Calculated properties

Crystal	Symmetry	Case	Method	Remark	WF [eV]
W-Fe-Pt compound WFePt2	#139	(100) slab, 3.8 Å film	vdW-DF-C09	-	4.9
NbW2Mo8	C2/m	(110) surface, 8.3 Å film	r2SCAN+SOC	-	4.1
strontium iron cobalt silicide SrFeCoSi2	-	film with its surfaces parallel to the (100) planes, about 12 Å thick, with Eu for the outermost Sr	DFT-r2SCAN	doubtful	4.1
InGaAs2	R-3m	(11-20) surface, 5.8 Å film	r2SCAN+SOC	-	4.4
Sc-Rh-Ga compound Sc5Rh6Ga	#71	(001) slab, 20.0 Å film	GAM	-	3.8
nickel tin antimonide Ni2SnSb	#187	(11-20) slab, 3.9 Å film	DFT-HSE06	-	4.6
Y-Pd-Cu compound Y3PdCu2	#123	(101) slab, 9.8 Å film	SCAN+rVV10	-	3.6
Pt4NiAg	P4/mmm	(101) surface, 8.0 Å film	DFT-r2SCAN	-	5.0
Ru3Rh2CoAl6	Immm	(001) surface, 12.5 Å film	DFT-r2SCAN	-	4.8
(100)-oriented TaAsTe surface	#71	3.6 Å film	MGGAC	-	4.3
Y5RuAg4	-	(101) film, about 10 Å thick (on the ordered crystal's own axes), with Au for the outermost Ag	DFT-r2SCAN	-	3.5
Pt-Au compound PtAu	#194	(10-10) slab, 12.1 Å film	MVS	-	5.2